First-principles data

## clean Si(001)-2×1, reaction SiH2(g) → SiH2* (addition to dangling bonds; the Si atom bridges the two sites) at neighbouring atoms of two dimers in one row (bare Si and bare Si), 2.36 nm² cell
r²SCAN+rVV10 results
remark: a state with two lone dangling bonds may have a lower, spin-polarized form
length of the new Si-Si bond in the product (shorter of two): 2.40 Å
length of the new Si-Si bond in the product (longer of two): 2.41 Å